We ran r²SCAN+rVV10 on r²SCAN geometries on one impact of a neutral 50 eV Ar atom on fluorinated m-HfO<sub>2</sub>(-111) (18.3 F/nm²) (incident along the normal, on a line that passes 1.88 Å from F 1.8 Å above the top and 1.18 Å from F 1.2 Å above the top, slab at 0 K, at the moment of the greatest force on the projectile) (remark: not checked against measurements; one trajectory, not a mean) and found that its potential energy U, with U = 0 for the slab at rest and the projectile infinitely far away is 18.39 eV.

When an intermediate of the gas-phase ligand exchange Ni(Me-amd)2 + BH3 → NiH(Me-amd) + BH2N(C(CH3)(NCH3))(CH3) (singlet, with both the old and the new bonds; Me-amd: N,N'-dimethylacetamidinate) is calculated with ωB97X-D3(BJ) (remark: spin-contaminated), the scissile Ni–N bond distance is 1.90 Å, the bond order (Mayer) of the Ni–N bond broken on going from reactants to products is 0.60, the scissile B–H bond distance is 1.30 Å, the bond order (Mayer) of the B–H bond broken on going from reactants to products is 0.59, the Ni–H distance (bond formed in the reaction) is 1.63 Å and the Mayer bond order of the Ni–H bond formed in the reaction is 0.43.

We ran r²SCAN+rVV10 on the band of the torsion of CH3 bonded to N (mixed with the skeletal bend at Hf bonded to C and three N; Hf-N stretch of N bonded to two C and Hf; the lower in wavenumber of 2 such; one mode per cell) at the reacting site after the step C-H* + Hf(NMe2)4 → C-Hf(NMe2)3* + HNMe2 on diamond(111), with one H on each top C atom (0.9 nm² cell) (remark: not checked against measurements; the product may have lower forms; less sure, as it couples to atoms that were held) and found that its infrared band strength per cell for out-of-plane polarisation is 5.4 km/mol.

When cleavage fracture on a (001) plane decorated with F_Si substitutional defects in MoSi<sub>2</sub> (space group I4/mmm, No. 139) (C11b structure, 2.44 F per nm² or 1 per 4 primitive cells of the plane, charge-neutral cell, cleaved between atomic planes 1.33 Å apart, Si-terminated on both sides) is calculated with PBEsol on rescaled r²SCAN geometries (remark: not checked against measurements; may be of another magnetic state), the change in work of separation per F solute atom vs. the undoped crystal, without surface relaxation is -2.18 eV, the rigid-block cohesive strength estimated at the separation of maximum traction in r2SCAN is 31.4 GPa and the relative change in cohesive strength vs. the pure crystal (estimated at the r2SCAN peak-stress separation) is -12.5 %.

We ran rev-vdW-DF2//r²SCAN+rVV10 on the etch step (*Ge)2(*GeH)Ge(OH) + HBr(g) → (*Ge)2GeBr(OH) + *GeH2 (HBr breaking the Ge-Ge dimer bond) on (2×1)-reconstructed Ge(100) surface with one OH/H pair on every dimer and all OH on the same side of the row (at the Ge initially bonded to O at 1.80 Å and to Ge at 2.44, 2.45 and 2.51 Å, breaking its 2.51 Å bond, 1.28 nm² cell) (remark: not checked against measurements) and found that its product energy relative to the separated reactants is -0.81 eV.

When Y on Al's site next to Y on Al's site in alpha-Al2O3 (space group R-3c) (charge -1, spin 1/2, about C1 symmetry, nucleus: Al with 6 O at 1.79 to 2.05 Å, 4.91 Å from the atom with the most spin) is calculated with r²SCAN on HSE06 geometries (remark: the isotropic part lacks core polarization), the isotropic component of the aluminum-27 hyperfine interaction is 49.1 MHz and the ²⁷Al anisotropic hyperfine constant b (A∥ = a + 2b) is 1.91 MHz.

When near-interface N_O in an a-Al<sub>2</sub>O<sub>3</sub>/a-In<sub>3</sub>GaZn<sub>2</sub>O<sub>8</sub> stack (layer: amorphous In<sub>3</sub>GaZn<sub>2</sub>O<sub>8</sub>, distance from interface 1: 0.1 Å, bonded atoms: 1 Al + 1 Ga + 1 In) is calculated with DFT-HSE06 (remark: one site in one model; a metastable level; the glass itself may hold the carrier; this method missed its lab check; includes rebonding), the configuration-coordinate difference ΔQ between the 0 and -1 charge states is 16.6 amu^½ Å.

When the gas-phase reaction of MoI<sub>4</sub> with CH<sub>3</sub>OH giving the oxidative-addition product MoH(CH<sub>3</sub>O)I<sub>4</sub> is calculated with transition-state theory with Eckart tunneling on r²SCAN-D4//ωB97X-D3(BJ) (remark: the same calculation in ωB97M-V missed its lab check on rates; spin-contaminated; needs a change of spin, so may be far slower; may be far slower at low pressure; a path in another spin may be far faster), the common logarithm of the limiting high-pressure second-order rate constant in cm³/(molecule·s) at 100 °C via the singlet pathway is -35.7, the common logarithm of the limiting high-pressure second-order rate constant in cm³/(molecule·s) at 200 °C via the singlet pathway is -31.1, the common logarithm of the limiting high-pressure second-order rate constant in cm³/(molecule·s) at 300 °C via the singlet pathway is -27.9 and the common logarithm of the limiting high-pressure second-order rate constant in cm³/(molecule·s) at 400 °C via the singlet pathway is -25.7.